r2SCAN+rVV10 gives C<sub>20</sub>H<sub>14</sub>N<sub>2</sub>O<sub>8</sub> (P-1, no. 2) a nearest neighbours (H–O) of 1.03 Å, a nearest neighbours (H–N) of 1.06 Å, a nearest neighbours (C–H) of 1.08 Å, a nearest neighbours (C–O) of 1.22 Å and a nearest neighbours (C–C) of 1.35 Å.

DFT (r2SCAN) predicts that Zn<sub>2</sub>CdLiF<sub>8</sub> (C2/m, no. 12) has a magnetisation of 0.081 T and a spin polarisation at Fermi level of -99 %.

r2SCAN+U gives MnBi<sub>2</sub>CaO<sub>6</sub> (R3, no. 146) a sizes of spin moments (with spin-orbit coupling, Mn) of 2.63 μB.

DFT (r2SCAN) predicts that Nb₂WMn (P4/mmm) has a field gradient Vzz (Mn) of 1.80 ×10²¹ V/m², a field gradient's asymmetry (Mn) of 0.00, a quadrupole coupling size (Mn) of 14.4 MHz and a highest NQR line (Mn) of 4.31 MHz.

r2SCAN+rVV10 gives YOCl (R-3m, no. 166) an electron density of states mass of 3.9 m_e, an effective density of conduction states at 300 K of 2e+20 per cm³, a distance to the next conduction band of 1.45 eV, a hole mass of 2.7 m_e, a hole density of states mass of 4.0 m_e and an effective density of valence states at 300 K of 2e+20 per cm³.

DFT (r2SCAN) predicts that TiMgB<sub>4</sub> (P6/mmm, no. 191) has a mean interband ε2 from 800 to 2500 nm of 17.

DFT (r2SCAN) gives Ga<sub>3</sub>Zn<sub>2</sub>Sc (Cmmm, no. 65) a resistivity times mean free path along worst axis of 13.3 ×10⁻¹⁶ Ω m².

DFT (r2SCAN) gives Fr3NdSb2O6 (P-3m1) an electron mass (in the ab plane) of 1.3 m_e and an electron mass (along c) of 5.3 m_e.

DFT (r2SCAN) gives GaIn<sub>5</sub>Y<sub>6</sub> (Cmmm, no. 65) a states at the Fermi level of 0.48 per eV per atom.

DFT (r2SCAN) predicts that Ca2Pt3Ga4Si (P-4m2) has a density of 8.70 g/cm³.

DFT (r2SCAN) predicts that Ni<sub>3</sub>P (Cmcm, no. 63) has an elastic constant (C44) of 63.5 GPa, an elastic constant (C55) of 106 GPa and an elastic constant (C66) of 88.5 GPa.

r2SCAN+rVV10 gives InTl<sub>3</sub>Br<sub>6</sub> (P4<sub>2</sub>/m, no. 84) a field gradient Vzz (In) of -1.00 ×10²¹ V/m², a field gradient's asymmetry (In) of 0.44, a quadrupole coupling size (In) of 18.7 MHz and a highest NQR line (In) of 3.07 MHz.

r2SCAN+rVV10 gives AuFr<sub>2</sub>Br<sub>7</sub> (I4/mmm, no. 139) an energy above hull of 0.0 meV/atom, a density of 5.50 g/cm³ and a formation energy with spin-orbit coupling of -0.965 eV/atom.

DFT (r2SCAN) predicts that KSb3O4Cl2 (Amm2) has a distance to the next valence band of 0.24 eV.

DFT (r2SCAN) predicts that Mo<sub>2</sub>W<sub>5</sub>V (I4/mmm, no. 139) has a nearest neighbours (V–W) of 2.72 Å, a nearest neighbours (W–Mo) of 2.72 Å and a nearest neighbours (W–W) of 2.72 Å.

DFT (r2SCAN) gives PbK<sub>6</sub>F<sub>8</sub> (R-3, no. 148) a field gradient Vzz (K) of 1.17 ×10²¹ V/m², a field gradient's asymmetry (K) of 0.08, a quadrupole coupling size (K) of 1.71 MHz, a highest NQR line (K) of 0.856 MHz, a field gradient Vzz (Pb) of -0.89 ×10²¹ V/m² and a field gradient's asymmetry (Pb) of 0.00.

DFT (r2SCAN) predicts that Mo<sub>3</sub>K<sub>2</sub>O<sub>10</sub> (C2/c, no. 15) has a hole mass (along c) of 4.1 m_e and a hole mass (along b) of 7.8 m_e.

r2SCAN+rVV10 gives K3AuS2 (R-3c) a mean Bader charge (K) of 0.80 e, a mean Bader charge (Au) of -0.19 e and a mean Bader charge (S) of -1.11 e.

r2SCAN+rVV10 predicts that Y6CrTe2 (P-62m) has a states at Fermi level with spin-orbit coupling of 0.62 per eV per atom.

DFT (r2SCAN) gives Pt<sub>3</sub>Ba<sub>2</sub>Ge<sub>5</sub> (Ibam, no. 72) a nearest neighbours (Pt–Ge) of 2.54 Å and a nearest neighbours (Ba–Ge) of 3.32 Å.

DFT (r2SCAN) gives quadruple perovskite V<sub>4</sub>Cu<sub>3</sub>NaO<sub>12</sub> an interband ε2 (0.5 eV) of 26, an interband ε2 (0.75 eV) of 14, an interband ε2 (1 eV) of 9.5, an interband ε2 (1.25 eV) of 6.5, an interband ε2 (1.5 eV) of 5.5 and an interband ε2 (2 eV) of 7.8.

DFT (r2SCAN) gives PbPu(HF2)2F4 (C2/m) a magnetic moment of 0.33 μB per atom.

DFT (r2SCAN) predicts that Co<sub>2</sub>LaSi (P6<sub>3</sub>/mmc, no. 194) has a resistivity times mean free path along worst axis of 14.1 ×10⁻¹⁶ Ω m² and a spin polarisation of current of 22 %.

DFT (r2SCAN) predicts that Au<sub>2</sub>Ba<sub>3</sub>Ge<sub>2</sub> (Immm, no. 71) has a mean Bader charge (Ba) of 1.26 e, a mean Bader charge (Au) of -1.20 e and a mean Bader charge (Ge) of -0.69 e.